Computed values

At the the RPA on formation and cohesion (on r²SCAN's orbitals) level, B2 CuSc shows a formation energy in the random phase approximation of -0.27 eV per atom and a cohesive energy in the random-phase approximation of 3.86 eV per atom.

According to the RPA on formation and cohesion (on r²SCAN's orbitals), CaIrGe2 (space group Cmcm) has a formation energy in the random phase approximation of -0.52 eV per atom and a cohesive energy in the random-phase approximation of 4.66 eV per atom.

According to the RPA on formation and cohesion (on r²SCAN's orbitals), fergusonite yttrium niobate (space group C2/c, monoclinic) has a formation energy in the random phase approximation of -3.40 eV per atom and a cohesive energy in the random-phase approximation of 6.91 eV per atom.

At the the RPA on formation and cohesion (on r²SCAN's orbitals) level, Cu<sub>3</sub>YO<sub>6</sub> (space group C2/m, monoclinic) shows a formation energy in the random phase approximation of -1.30 eV per atom and a cohesive energy in the random-phase approximation of 4.18 eV per atom.

At the the RPA on formation and cohesion (on r²SCAN's orbitals) level, BeB<sub>2</sub>C<sub>2</sub> (space group Pmmn, orthorhombic) shows a formation energy in the random phase approximation of -0.19 eV per atom and a cohesive energy in the random-phase approximation of 5.90 eV per atom.

At the the RPA on formation and cohesion (on r²SCAN's orbitals) level, HfY<sub>2</sub>H<sub>7</sub> (space group P-3m1, trigonal) shows a formation energy in the random phase approximation of -0.59 eV per atom and a cohesive energy in the random-phase approximation of 3.70 eV per atom.

According to the RPA on formation and cohesion (on r²SCAN's orbitals), SrC2-II (space group C2/c) has a formation energy in the random phase approximation of -0.24 eV per atom and a cohesive energy in the random-phase approximation of 5.49 eV per atom. In the lab, SrC2 (tetragonal, I4/mmm) shows a formation enthalpy of -84.5 kJ/mol (298 K).

According to the RPA on formation and cohesion (on r²SCAN's orbitals), Sc<sub>3</sub>Li<sub>2</sub>AsS<sub>4</sub> (space group R-3m, rhombohedral) (remark: from grey As) has a formation energy in the random phase approximation of -1.82 eV per atom.

According to the RPA on formation and cohesion (on r²SCAN's orbitals), NaCaVO4 (space group Cmcm) has a formation energy in the random phase approximation of -2.76 eV per atom.

At the the RPA on formation and cohesion (on r²SCAN's orbitals) level, Ni<sub>2</sub>ZrYSi<sub>2</sub> (space group P6<sub>3</sub>/mmc, hexagonal) (remark: from hcp Zr) shows a formation energy in the random phase approximation of -0.80 eV per atom.

According to the RPA on formation and cohesion (on r²SCAN's orbitals), Ni2TiS4 (space group Cm) (remark: from hcp Ti) has a formation energy in the random phase approximation of -0.79 eV per atom.

At the the RPA on formation and cohesion (on r²SCAN's orbitals) level, Pt<sub>6</sub>HfSc (space group R-3m, rhombohedral) shows a formation energy in the random phase approximation of -1.11 eV per atom and a cohesive energy in the random-phase approximation of 6.58 eV per atom.

According to the RPA on formation and cohesion (on r²SCAN's orbitals), BeSrO<sub>2</sub> (space group P3<sub>1</sub>21, trigonal) has a formation energy in the random phase approximation of -3.01 eV per atom and a cohesive energy in the random-phase approximation of 5.42 eV per atom.

According to the RPA on formation and cohesion (on r²SCAN's orbitals), B1 lithium fluoride has a formation energy in the random phase approximation of -3.16 eV per atom and a cohesive energy in the random-phase approximation of 4.24 eV per atom. In the lab, it shows a formation enthalpy of -612.1 kJ/mol (cubic, 298 K) and a cohesive energy of 852 kJ/mol (atomization energy of the solid, per formula unit).

At the the RPA on formation and cohesion (on r²SCAN's orbitals) level, CoTiB (space group Pnma, orthorhombic) (remark: from hcp Ti and ferromagnetic hcp Co) shows a formation energy in the random phase approximation of -0.62 eV per atom.

At the the RPA on formation and cohesion (on r²SCAN's orbitals) level, CsCl-type TcV shows a formation energy in the random phase approximation of -0.41 eV per atom.